DFT results

Calculations on Y$_{2}$Mo$_{2}$C$_{3}$ (C2/m, monoclinic) with PBEsol yield an area-weighted mean surface energy from the Wulff construction of 1.938 J/m2, an area fraction of the dominant facet family in the Wulff shape of 51 %, a Wulff shape flatness of 1.03, an elongation of the crystal's equilibrium form of 1.2, a Wulff crystal sphericity of 0.88 and a nanoparticle formation energy (size 5 nm) of -0.180 eV atom⁻¹.
With r2SCAN, we obtain for ScWB$_{4}$ (Pbam, orthorhombic) a formation enthalpy of -0.6 eV atom⁻¹.